[DFT-r2SCAN] SrAgTeF [#129]: cell volume per atom = 22.8 Å^3/atom
[r²SCAN+rVV10] CrTe5 [P2/m]: cell volume per atom = 29.2 Å^3/atom